Compound, Space group, System, Method, "Near-Fermi-level density of states (DOS, window half-width ≈ 0.4 eV) [states/eV per atom]", Spin polarization P close to the Fermi level [%], Total magnetic moment per cell [μB], Maximum local spin moment [μB]
cubic FeCo₂Si, Fm3̄m, "iridium incorporated on the cobalt sublattice, 1 in 16", OFR2, 0.880, -63.60, 45.12, 2.916